{"formula": "NaLi2LaP2", "sg": "No. 164", "xc": "PBEsol", "elastic modulus C13 [GPa]": 26.21, "elastic modulus C33 [GPa]": 83.37, "elastic modulus C44 [GPa]": 49.29, "νH": 0.173, "longitudinal sound speed in the polycrystalline material [km s⁻¹]": 5.672, "polycrystalline transverse sound velocity [km s⁻¹]": 3.567}